DFT results

- interfacial Mo in the Cu(111)/Ta-TaN(0001) coincidence interface (Ta-terminated TaN, WC structure type), most stable site, one solute atom per 0.66 nm², matched at 4:3 surface cells, rotated by 30°, TaN strained by -0.6% and -0.6%: DFT (r2SCAN) (remark: an idealized interface, with no sites tried inside the TaN) nearest Cu neighbor distance of the Mo solute 2.46 angstrom, nearest Ta neighbor distance of the Mo solute 2.52 angstrom, atoms-in-molecules (AIM) charge of the Mo solute atom 0.20 e, Hirshfeld magnetic moment on the Mo solute atom 0.00 μ_B, atomic volume of the Mo solute (Voronoi) 13.4 Å^3